Task: estimate the vdW-DF2 result for Se substituting for In in In2Si2O7 [C2/m] (1 in 6).
Answer: net spin magnetic moment per cell 1 μB and maximum site-projected spin moment 0.580 μB

Task: estimate the r2SCAN+D3(BJ) result for substitutional potassium on the niobium site (K$_{Nb}$) in Ca$_{2}$Nb$_{2}$O$_{7}$ (calcium pyroniobate) [#227] (substitution level 1/8).
Answer: net spin magnetic moment per cell 4 μB and maximum site-projected spin moment 0.549 μB